Calculated properties

Crystal  Symmetry  Case  Theory  Remark  Result
orthorhombic TaAlGe  Fdd2  (1 1 0) surface  r²SCAN  -  surface energy σ 1.9 J/m^2
triclinic Mg2V2O7  P-1  (0 0 1) surface  r²SCAN  -  IP 7.4 eV
triclinic Sr7NiRu8F48  P1  -  r²SCAN  -  density 4.64 g/cm3; energy relative to the most stable decomposition products 18 meV/atom; crystal binding energy relative to isolated atoms 4.47 eV per atom
monoclinic AgPtTeO6  C2/c  -  a search for hops corrected in HSE06 (with a learned potential, which alone relaxed some or all structures)  here with no correction for the supercell's size  O vacancy migration barrier along the lowest-energy path (HSE06) 1.79 eV
Ti3Sn  Cmcm  -  r²SCAN  -  shear modulus of elasticity 50 GPa; Young's modulus of elasticity 131 GPa
KSr23Zr4O32  Cmmm  -  r2SCAN0  -  density 4.69 g/cm3; energy relative to the most stable decomposition products 49 meV/atom
tetragonal MgHgS2  P-4m2  -  r2SCAN+rVV10  -  Eb (hydrogenic donor) 20.6 meV; orbit radius of a donor electron in the hydrogenic model 29.6 Å; static permittivity εs in the screened Coulomb potential of a point charge 11.9
Ti2SiC MAX phase  -  -  r2SCAN+rVV10  -  shear modulus of elasticity 132 GPa; Young's modulus of elasticity 317 GPa
cubic La3Sc  Pm-3m  -  r2SCAN+rVV10  -  density 5.80 g/cm3; energy relative to the most stable decomposition products 46 meV/atom; crystal binding energy relative to isolated atoms 4.18 eV per atom; DOS at the Fermi level 1.13 per eV per atom
MgZr2N  R-3m  dilute Ag solute  r²SCAN  -  dilute heat of solution of Ag 0.05 eV; Ag solution enthalpy at saturation 0.60 eV; volume change per Ag solute atom -5.2 Å^3
Mg2Pd21P6  Fm-3m  -  r²SCAN  -  incompressibility 169 GPa
tetragonal Zr2NbSi2  P4/mbm  -  r²SCAN  -  V/N 18 Å³/atom
beta-AgVO3  Cm  -  HSE  -  calculated band-gap energy 2.7 eV
NbCd8Zn7Si16P32  C2  -  r²SCAN  -  density 3.72 g/cm3; crystal binding energy relative to isolated atoms 3.56 eV per atom
hexagonal Fe6Ge2Si  P-62m  -  r²SCAN  -  maximum local magnetic moment 2.64 μB; saturation magnetisation μ_0M_s 1.40 T; Fermi-level spin polarization magnitude 52 %; lowest energy among non-FM spin configurations, referenced to FM 50 meV per magnetic atom
Zr3Ge2  P4/mbm  -  r2SCAN+rVV10  -  ΔEf -0.9 eV per atom
trigonal Ta2Be3  P-3m1  -  r²SCAN  -  V/N 12 Å³/atom
Mg3Rh4Sn  Im-3m  (110) surface, sites: 2  the study of adsorption in the RPA (on RPBE's orbitals and structures)  -  ΔE_RPA(top − best non-top site) for CO -0.28 eV
hexagonal Hf5Ga3  P6_3/mcm  -  r²SCAN  the magnetic order is undecided  maximum local magnetic moment 0.15 μB; saturation magnetisation μ_0M_s 0.06 T; Fermi-level spin polarization magnitude 0.00 %; lowest energy among non-FM spin configurations, referenced to FM 1.1 meV per magnetic atom
rhombohedral BaAg4As2  R-3m  -  r²SCAN  -  shear modulus of elasticity 18 GPa; Young's modulus of elasticity 50 GPa
orthorhombic NH4PbI3  Pnma  -  r2SCAN+rVV10  -  density 4.79 g/cm3; energy relative to the most stable decomposition products 2 meV/atom; crystal binding energy relative to isolated atoms 2.98 eV per atom
monoclinic SbO(PO4)  C2/c  -  QSGW  -  calculated band-gap energy 7.4 eV
triclinic PtIn8(PF6)7F6  P1  (1 0 0) surface  r²SCAN  perhaps lowered by a distortion  surface energy σ 0.1 J/m^2
tetragonal Ba6Al2O8(O2)  I4/m  (1 0 1) surface  r²SCAN  -  surface energy σ 0.5 J/m^2